Calculated properties

## tetragonal BiSn4Se5 (I4)
r2SCAN+rVV10 results
density of states at the Fermi level with spin-orbit coupling: 0.26 per eV per atom

## monoclinic NaLiZn2F8 (C2/m)
r²SCAN results
electron DOS mass m_de: 10 m0
effective density of states in the conduction band at room temperature: 7.9e+20 cm⁻³
energy of the next same-spin conduction band above the lowest conduction band: 0.03 eV
m_h*: 8.4 m0
m*_DOS,h: 7.5 m0
effective density of states for holes at room temperature: 5.1e+20 cm⁻³